a learned potential (on structures that it relaxed and DFT didn't) gives Nd₂O₃ in R3̄c (ion: H, by: interstitial, directions: 3) a migration barrier for interstitial H in all three directions, by a learned potential of 0.56 eV.
a learned potential (on structures that it relaxed and DFT didn't) predicts that orthorhombic LaVO₃ (ion: H, by: interstitial, directions: 3) has a migration barrier for interstitial H in all three directions, by a learned potential of 0.49 eV.